Simulation summary

gas-phase reaction Ge(NMe2)4 + HF → GeF(NMe2)3 + HNMe2 by transition-state theory on ωB97M(2)//PBE0-D3(BJ) (remark: not checked against measurements; the reactants first form a complex; the barrier from the reactants' complex may be much higher) => log10 of the rate per molecule in s⁻¹ under 100 Pa of the co-reactant (200 °C) 2.7, log10 of the rate per molecule in s⁻¹ under 100 Pa of the co-reactant (300 °C) 2.7, log10 of the rate per molecule in s⁻¹ under 100 Pa of the co-reactant (400 °C) 2.7
rutile-phase TiO2, (110) film clamped to the lattice of RhO2, space group Cmm2, the ideal rutile cell's axes a ≤ b by PBEsol (remark: not checked against measurements; undoped rutile TiO2 comes out much too soft) => mean polar displacement of Ti along a 0.000 Å, mean polar displacement of Ti along b 0.000 Å, mean polar displacement of Ti along c 0.158 Å
gas-phase reaction AlMe2(SMe) → AlMe2 + SMe by PBE0-D3(BJ) => Al-S distance to the leaving ligand in the reactant 2.186 Å, total Wiberg-Mayer bond order to the leaving ligand 1.07, relaxed force constant of the bond that breaks 214 N/m, Bader charge on the leaving ligand in the reactant -0.78 e, electronic dissociation energy to unrelaxed fragments 387 kJ/mol
one Au atom on free-standing monolayer 1H-MoSe2 with O in place of one Se of the upper face, where it lands from above, in a periodic sheet of 81 atoms by HSE06+rVV10 on r2SCAN+rVV10 geometries => highest filled level relative to the vacuum (on the atom's side) -5.20 eV, lowest empty level relative to the vacuum (on the atom's side) -4.32 eV
IGZO (space group P2/m), pair made of an aluminum-for-zinc substitution and an indium vacancy defect, Ga and Zn ordered in rows, charge -1, spin 1/2, on the In site with 6 O at a mean 2.19 Å, about Cs symmetry, nucleus: Zn with 5 O at 1.96 to 2.22 Å, 2.02 Å from the atom with the most spin by PBEsol on HSE06 geometries => quadrupole coupling eQVzz/h of ⁶⁷Zn -12.8 MHz, net spin on the atom (in its Voronoi cell) 0.042 electrons
decomposition of surface-bound SiHF3 to SiHF2* and F* on Ru/Si-terminated CsCl-type RuSi (110) by RPBE//rev-vdW-DF2 (remark: a pose with a barely broken bond is lower; the barrier may be too low, as DFT didn't follow the whole path; it probably has a faster way to split; DFT didn't follow the whole path; the reactant is unbound in this method, so this means little) => activation barrier from the adsorbed reactant 1.36 eV
WO(CH3)F3 adsorbed on W(110) by rev-vdW-DF2 (remark: some starts fell apart, so it may be short-lived) => longest C-H bond length within the adsorbate 1.16 Å, longest W-F bond length within the adsorbate 2.10 Å, W-O bond length within the adsorbate 2.14 Å
Hf0.5Zr0.5O2 in the polar orthorhombic Pca2_1 structure with Al replacing 12.5% and Ti replacing 6.25% of the cations, charge-balanced by vacancies on 3.12% of the O sites, σ = 0, single SQS configuration, Hf13Zr13Al4Ti2O62 by r2SCAN+rVV10 (remark: not checked against measurements; a more distorted form of the stress-free polar phase is lower) => lattice constant a 5.244 Å, lattice constant b 4.972 Å, lattice constant c 5.059 Å
isolated system of one neutral carbon atom and one neutral silicon atom, lowest state identified, atoms colliding head-on, vs. initial relative kinetic energy by scalar-relativistic r2SCAN (remark: not checked against measurements) => distance of closest approach (at 1 eV) 1.286 Å, distance of closest approach (at 3 eV) 1.234 Å, distance of closest approach (at 10 eV) 1.114 Å, distance of closest approach (at 30 eV) 0.931 Å, distance of closest approach (at 100 eV) 0.668 Å, distance of closest approach (at 300 eV) 0.4645 Å
gas-phase dissociative ionization e⁻ + Mo(MeCp)(CO)2(NO) → Mo(MeCp)(CO)(NO)⁺ + CO + 2 e⁻ by B2GP-PLYP-D3(BJ)//ωB97X-D3(BJ) (remark: not checked against measurements; the double hybrid and the other functionals disagree; spin-contaminated) => thermochemical threshold energy at 0 K 10.16 eV
OH-terminated α-cristobalite SiO2(101) with 4.9 single Si-OH groups per nm², band of the Mo-O stretch of O bonded to Mo (one mode per cell) at the reacting site after the step O-H* + MoOCl4 → O-MoOCl3* + HCl, simulation cell of 1.6 nm² by r2SCAN+rVV10 (remark: such values missed their lab check in r2SCAN+rVV10; the product may have lower forms) => harmonic wavenumber 1057 cm-1, harmonic wavenumber with D in place of H 1057 cm-1
bilayer model 2 of a-HfO2 on top of a-SiO2, mean line of the regular Hf atoms inside the amorphous HfO2 in a stack by PBEsol ΔSCF on HSE06 geometries (remark: one small model of the interface) => difference of the Hf 4f binding energy from that of gaseous HfF4 (the solid's counted from the valence band maximum of amorphous HfO2, and the gas's from the vacuum level) -10.49 eV
solid In(dmap)2(Me), hypothetical molecular crystal, P-1, primitive cell containing 2 f.u., structure prototype: the Ga analog by rev-vdW-DF2 (remark: this method missed its lab check on differences between like compounds; this functional's sublimation energies depend on the pseudopotentials) => static sublimation energy (no vibrations) 107.9 kJ/mol, sublimation enthalpy at 298 K (estimated as the static energy minus 2RT) 102.9 kJ/mol, energy to separate the crystal into unrelaxed molecules 111.2 kJ/mol, energy change of a free molecule on relaxing from its shape in the crystal -3.3 kJ/mol
reactant complex of the gas-phase reaction Si(OCH3)3(CH2CH2CH3) + cyclo[NHSiH2NHSiH2] → Si(OCH3)2(CH2CH2CH3)(cyclo[NSiH2NHSiH2]) + CH3OH, singlet; second reactant: a molecular model of a silazane ring of two Si; surface modeled: silicon nitride by r2SCAN-D4//ωB97X-D3(BJ) (remark: not checked against measurements; a structure keeps a stray imaginary mode) => enthalpy at 298 K relative to the separated reactants -29.5 kJ/mol
amorphous mixed oxide of indium, gallium and zinc in the atomic proportions 2:1:2, Zn atom (bonded to 4 O; 3.47 Å from the defect) at interstitial H (charge -1; as H on metal; nearest metals Zn at 1.6 Å, Zn at 1.7 Å, Ga at 2.8 Å, Zn at 3.3 Å and Ga at 3.3 Å) by r2SCAN (remark: such values missed their lab check; a learned potential made the glass; usually not the lowest form at this charge) => quadrupole coupling C_Q of ⁶⁷Zn 22.1 MHz, field-gradient asymmetry η 0.23
LaSi2 (space group I41/amd), interstitial Si by r2SCAN + dilute-defect thermodynamics (remark: not checked against measurements) => effective formation energy at low temperature (stoichiometric crystal) 2.63 eV
polar orthorhombic (Pca21) Hf0.5Zr0.5O2 with uncompensated vacancies on 1.56% of the O sites, (001) film at -2% biaxial strain, one quasi-random Hf16Zr16O63 cell, single domain, axis 1 the long one and 3 along the polarization as counted from fluorite by r2SCAN+rVV10 (remark: not checked against measurements) => elastic constant C44 96 GPa, elastic constant C55 106 GPa, elastic constant C66 153 GPa
phosphorus-doped oxide (PSG) with 1 P per 8 Si (Si32P4O74 cell), reaction Si-O + HCl → Si-Cl + H-O of one molecule with one Si-O bond, reaction product at one 1.63 Å bond chosen for a low-energy saddle point, where the attacked Si had 4 O neighbours and the leaving O had 2 Si, its other bond lying at 127° to this one by r2SCAN+rVV10 (remark: the glass is a bond-switching model) => distance from the attacked Si to the leaving O 2.73 Å, distance from the attacked Si to the molecule's Cl 2.07 Å, distance from the molecule's Cl to the transferred H 2.27 Å, distance from the leaving O to the transferred H 0.97 Å
gas-phase reaction AlEt3(NH3) → AlEt3 + NH3 by PBE0-D3(BJ) (remark: this method missed its lab check) => bond dissociation enthalpy at 298 K 100.8 kJ/mol, reaction entropy at 298 K and 1 bar 142 J/(mol K)
the gas-phase dissociation NiCl2(NMe3) → NiCl(NMe3) + Cl by PBE0-D3(BJ)//ωB97X-D3(BJ) (remark: not checked against measurements) => bond dissociation energy at 0 K 3.48 eV
bare Si(100) in the p(2×2) buckled-dimer reconstruction, N atom (bonded to N, and to Si of the surface) of intact adsorbed N2O, adsorption density 0.85 nm⁻² by r2SCAN+rVV10 (remark: at best metastable, as a reacted form is lower) => bond length N-N 1.30 Å, bond length N-Si (to the surface) 1.80 Å, height above the adsorbate-free surface's top heavy atom 1.3 Å
HfO2:Ce (Pca2₁, Ce on 6.25% of cation sites), Hf30Ce2O64 SQS supercell, one configuration, matched to the polar phase's (111) plane at 0% biaxial strain, own lowest-energy orientation by r2SCAN+rVV10 => mean Bader charge of Ce 2.41 e, mean Bader charge of Hf 2.73 e, mean Bader charge of O -1.36 e
elementary step cyclo[C(CH2CH3)(SiH)CHCHCHCH]_ads → cyclo[C(CH2CH3)(Si)CHCHCHCH]_ads + H_ads at the Si-terminated NiSi2(111) surface by harmonic transition-state theory on optB88-vdW//rev-vdW-DF2 (remark: the same calculation in rev-vdW-DF2 missed its lab check on barriers) => log10 of the forward rate constant in s⁻¹ (200 °C) 3.9, log10 of the forward rate constant in s⁻¹ (300 °C) 5.7, log10 of the forward rate constant in s⁻¹ (400 °C) 7.0, log10 of the backward rate constant in s⁻¹ (300 °C, per site at unit coverages) 6.7
Ti:Hf0.5Zr0.5O2 in the non-polar Pbcn phase, 6.25% Ti on cation sites, Hf15Zr15Ti2O64 SQS supercell, one configuration, matched to the polar phase's (001) plane at -1% biaxial strain, own lowest-energy orientation by r2SCAN+rVV10 => effective coordination number of O 2.9, mean bond length of O 2.081 Å